At the r2SCAN meta-GGA level, an excess hydrogen atom in a-Ta50Si20N30 (in one cell, at the highest saddle of the easiest endless path, with nearby atoms Si 1.53, Ta 2.23, Ta 2.41 Å away) (remark: a learned potential made the glass) shows an imaginary local-mode frequency of H with the host fixed, lowest of three of 312 cm^-1, a middle of the three H normal-mode frequencies in a rigid host of 722 cm^-1 and a H vibrational frequency (frozen host, highest of three modes) of 1851 cm^-1.
According to r2SCAN meta-GGA, an excess hydrogen atom in a-W2C (individual cell, highest-lying saddle on the easiest path for long-range transport, local environment: W at 1.76, 1.78, 2.08 Å) (remark: a learned potential made the glass) has an imaginary local-mode frequency of H with the host fixed, lowest of three of 269 cm^-1, a middle of the three H normal-mode frequencies in a rigid host of 1366 cm^-1 and a H vibrational frequency (frozen host, highest of three modes) of 1934 cm^-1.